Simulation summary

compound  theory  remark  thermochemical onset at 0 K [eV]
the gas-phase dissociative ionization e⁻ + BCl2(OiPr) → BCl2⁺ + OiPr + 2 e⁻  CCSD(T)//ωB97X-D3(BJ)  not checked against measurements  13.31